Computed values

PdNiGe in P4/nmm, Mo substituting for Ni, 1 in 8
functional: BEEF-vdW
remark: doubtful: it includes the strain energy of another functional's geometry
ΔE_sub: 2.12 eV

Au3InSbBi in P21/m
functional: DFT-PBEsol
unit-cell edge length a: 7.402 Å
cell length b: 4.089 Å
unit-cell parameter c: 8.850 Å

Pt2Fe, (10-10)-oriented film, ~13 Å thick, outermost Fe replaced by Mn
functional: DFT-PBEsol
DOS within ~0.2 eV of E_F: 0.827 states/eV per atom
spin polarisation of the electronic states near the Fermi level: -28.00 %
max. atomic spin moment m_s: 3.906 μB

CuSr2, (110)-oriented film, thickness: approx. 8 Å
functional: DFT-HSE06
computed electronic band gap: 0.00 eV

PtPdSi4 in Fdd2, orthorhombic
functional: MACE-MPA-0 (machine-learned potential)
formation energy from the elements: -0.36 eV/atom

ordered NbW0.8Mo0.2 in P4/mmm, tetragonal
functional: r2SCAN+SOC
computed electronic band gap: 0.00 eV

palladium ditelluride in P-3m1, trigonal, selenium substituting for tellurium, 1/36 substitution
functional: DFT-r2SCAN
DOS within ~0.4 eV of E_F: 0.468 states/eV per atom

SnTaZr2Se8 in Pm, monoclinic, isolated sheet, number of layers: 1
functional: r2SCAN+D3(BJ)
formation energy from the elements: -1.01 eV/atom

Cu3CoSc4 in P4/mmm, tetragonal, (110) face, 8.9 Å slab
functional: DFT-PBEsol
max. atomic spin moment m_s: 0.000 μB

Al2CS in P-4m2, tetragonal, germanium substituting for carbon, 1/8 substitution
functional: DFT-HSE06
remark: doubtful: it includes the strain energy of another functional's geometry
ΔE_sub: 1.24 eV

Bi2AuTe in R-3m, rhombohedral, (11-20) face, 6.3 Å slab
functional: SOGGA
vacuum work function: 4.29 eV

Cu3Ni3Co in R3m, rhombohedral, (11-20) face, 4.9 Å slab
functional: DFT-PBEsol
mean nearest-neighbour (NN) spacing: 2.382 Å
film thickness measured between the outermost atomic centers: 3.656 Å
shortest interatomic distance d_min: 2.320 Å